DFT results

The (100) surface plane of tetragonal tantalum germanide (Ta3Ge2) (P4/mbm, no. 127) (thickness t = 10.2 Å) was studied in optPBE-vdW, where its density of states within about 0.2 eV of the Fermi level equals 0.537 states/eV per atom.
Within MS1, MgPb2S3 (P-3m1) is found to have a mean electron effective mass of 0.31 m_e.
The (10-11) surface plane of rhombohedral magnesium cobalt oxide (MgCoO3) (R-3, no. 148) (thickness t = 8.1 Å) was studied in HISS, where its net magnetic moment equals 0.40 μB/atom.
Within PET-OMat-S (machine-learned potential), the (10-10) surface of Hf3Zr3AuSb2 (P-62m) (6.7 Å film) is found to have a surface energy of 1.49 J/m2.
A Cd-on-Ga substitution (CdGa) (16-fold site) in monoclinic yttrium gallium nitride (Y7Ga3N2) (P2/m, no. 10) (1 of 6 replaced) was studied in SG4, where its density of states within about 0.4 eV of the Fermi level equals 0.532 states/eV per atom.
Within PBEsol, orthorhombic iron nickel boride (FeNiB) (Ima2, no. 46) is found to have a mean distance from Ni to its 15 nearest neighbours of 2.461 Å.
Within PBEsol, a neutral Zn vacancy defect (VZn) (site 4 of 5) in trigonal Zn5MgS3Te3 (P3m1, no. 156) (36-atom cell, μi = μi(pure element)) is found to have a formation energy of 1.78 eV.
A neutral S vacancy defect (VS) (next to 1 Al, 1 Cu and 2 Ti) in orthorhombic copper aluminum titanium sulfide (CuAlTiS4) (Imma, no. 74) (28-atom supercell) was studied in r2SCAN, where its mean outward shift of the defect site's first shell of neighbours equals 0.411 Å and its largest shift of a host atom equals 0.612 Å.
tetragonal intermetallic PtNi2Cu3Al6 (I4mm, no. 107) was studied in HSE06, where its density of states within about 0.4 eV of the Fermi level equals 0.201 states/eV per atom, its shear modulus (Hill average) equals 66.47 GPa, its Young's modulus (Hill average) equals 173.5 GPa, its elastic constant C11 equals 263.0 GPa, its elastic constant C12 equals 52.60 GPa and its elastic constant C13 equals 127.0 GPa.
Within PBEsol, a neutral La vacancy defect (VLa) in tetragonal intermetallic La2Ir4AlSn3 (P-4m2, no. 115) (30-atom cell, μi = μi(pure element)) is found to have a formation energy of 4.30 eV.
A neutral Al vacancy (10-fold site) in EuFe4Al8 (I4/mmm) (26-atom cell) was studied in PBEsol, where its mean outward shift of the defect site's first shell of neighbours equals -0.040 Å and its largest shift of a host atom equals 0.190 Å.
rhombohedral zinc cyanamide (R-3m, no. 166) was studied in vdW-DF2 (remark: doubtful), where its hole mass (harmonic mean over directions) equals 0.968 m_e.